{"formula": "Zn₂SeCl₂", "sg": "P-3m1, #164", "xc": "r²SCAN+D3(BJ)", "electron effective mass [m0]": 0.30}
{"formula": "RbKGaF5", "sg": "Pmmm", "xc": "r2SCAN", "total (electronic + ionic) dielectric constant": 5.8}